{"formula": "wurtzite InP", "sg": "P63mc", "case": "+0.5% uniaxial strain along [1-100]", "xc": "PBEsol+D3", "energy relative to the unstrained cell [meV/atom]": 0.168, "uniaxial stress, positive in tension [GPa]": 0.422}
{"formula": "monoclinic wolframite-type CuWO4", "case": "(010)-plane biaxial strain: +3%", "xc": "PET-OMat-S (machine-learned potential)", "remark": "not the ground state", "energy relative to the unstrained cell [meV/atom]": 11.06, "mean in-plane stress, positive in tension [GPa]": 4.957}
{"formula": "Cs3Au2I", "sg": "Immm", "case": "-2% uniaxial strain along [001]", "xc": "DFT-r2SCAN", "energy relative to the unstrained cell [meV/atom]": 0.477, "uniaxial stress, positive in tension [GPa]": -0.143}
{"formula": "ordered MgSe0.5Te0.5", "sg": "I-42d, no. 122", "case": "(100) biaxial strain, ε_∥ = +1.5%, ε_⊥ = 0", "xc": "PET-OMat-S (machine-learned potential)", "energy relative to the unstrained cell [meV/atom]": 3.589, "mean in-plane stress, positive in tension [GPa]": 1.192}
{"formula": "high-pressure δ-V2O5", "case": "(010) biaxial strain, ε_∥ = +4.5%, ε_⊥ = 0", "xc": "DFT-PBEsol", "energy relative to the unstrained cell [meV/atom]": 38.67, "mean in-plane stress, positive in tension [GPa]": 12.04}
{"formula": "NaLa2TaO6", "sg": "P21/c, no. 14", "case": "+1% [100] uniaxial strain", "xc": "DFT-PBEsol", "energy relative to the unstrained cell [meV/atom]": 0.650, "uniaxial stress, positive in tension [GPa]": 1.530}
{"formula": "Hg2Zn4TeSSe4", "sg": "C2", "case": "+3.6% shear strain between [100] and [010]", "xc": "PET-MAD-S 1.6 (machine-learned potential)", "energy relative to the unstrained cell [meV/atom]": 3.162, "shear stress [GPa]": 1.098}
{"formula": "LaSe2", "sg": "Immm, no. 71", "case": "(010)-plane biaxial strain: +2.25%", "xc": "DFT-PBEsol", "energy relative to the unstrained cell [meV/atom]": 7.134, "mean in-plane stress, positive in tension [GPa]": 1.736}
{"formula": "NaGaO2", "sg": "R-3m, no. 166", "case": "(0001)-plane biaxial strain: +3%", "xc": "PET-OMat-S (machine-learned potential)", "energy relative to the unstrained cell [meV/atom]": 18.20, "mean in-plane stress, positive in tension [GPa]": 8.704}
{"formula": "InAl2As3", "sg": "Imm2, no. 44", "case": "(001)-plane biaxial strain: -3.6%", "xc": "DFT-r2SCAN", "energy relative to the unstrained cell [meV/atom]": 22.77, "mean in-plane stress, positive in tension [GPa]": -4.284}
{"formula": "zincblende AlSb", "case": "-3% strain along [111], no Poisson relaxation", "xc": "DFT-PBEsol", "energy relative to the unstrained cell [meV/atom]": 8.841, "uniaxial stress, positive in tension [GPa]": -3.216}
{"formula": "HfSeH2", "sg": "R3m, no. 160", "case": "(0001) biaxial strain, ε_∥ = -2.25%, ε_⊥ = 0", "xc": "DFT-PBEsol", "energy relative to the unstrained cell [meV/atom]": 12.03, "mean in-plane stress, positive in tension [GPa]": -7.734}
{"formula": "B5Bi2As2Sb", "sg": "R3m, no. 160", "case": "(0001) biaxial strain, ε_∥ = +2%, ε_⊥ = 0", "xc": "MACE-MPA-0 (machine-learned potential)", "energy relative to the unstrained cell [meV/atom]": 9.676, "mean in-plane stress, positive in tension [GPa]": 4.237}
{"formula": "CuAlSnSe4", "sg": "I-4, no. 82", "case": "(001)-plane biaxial strain: -2%", "xc": "LAK", "energy relative to the unstrained cell [meV/atom]": 4.164, "mean in-plane stress, positive in tension [GPa]": -1.205}
{"formula": "AgZnAsO4", "sg": "I-4", "case": "+1.5% biaxial strain in the (001) plane", "xc": "DFT-r2SCAN", "energy relative to the unstrained cell [meV/atom]": 1.061, "mean in-plane stress, positive in tension [GPa]": 0.755}
{"formula": "ordered Ga0.75Al0.25P0.5Sb0.5", "sg": "Cmm2, no. 35", "case": "+4.5% strain along [001], no Poisson relaxation", "xc": "DFT-r2SCAN", "energy relative to the unstrained cell [meV/atom]": 16.41, "uniaxial stress, positive in tension [GPa]": 4.696}